{"compound": "Fe5Co4Ge", "space_group": "C2/m", "method": "r2SCAN", "net magnetic moment [μB/atom]": 2.07}
{"compound": "Y2HoCs3Se6", "space_group": "C2/m", "method": "HSE06", "net magnetic moment [μB/atom]": 0.33}
{"compound": "FeHgO", "space_group": "C2/m", "method": "PBEsol", "net magnetic moment [μB/atom]": 0.97}
{"compound": "(100) double perovskite Sr2CuOsO6 surface", "system": "8.0 Å thick layer", "method": "PBEsol", "remark": "doubtful: the cell isn't fully relaxed", "net magnetic moment [μB/atom]": 0.01}
{"compound": "(110) MoMnFeAl surface", "space_group": "F-43m", "system": "6.1 Å thick layer", "method": "PBEsol", "net magnetic moment [μB/atom]": 0.52}
{"compound": "(10-10) D019 Fe3Ge surface", "space_group": "P6_3/mmc", "system": "13.1 Å thick layer", "method": "PBEsol", "net magnetic moment [μB/atom]": 1.54}
{"compound": "FeCo8", "space_group": "I4/mmm", "system": "(100) surface, 14.8 Å film", "method": "PBEsol", "net magnetic moment [μB/atom]": 1.74}
{"compound": "(11-20) IrCo2 surface", "space_group": "P-6m2", "system": "3.9 Å thick layer", "method": "PBEsol", "remark": "not the ground state", "net magnetic moment [μB/atom]": 1.27}